Compound; Space group; Theory; Energy relative to the bcc structure [meV/atom]
Cu (copper); No. 139; MACE-MPA-0 (machine-learned potential); -0.75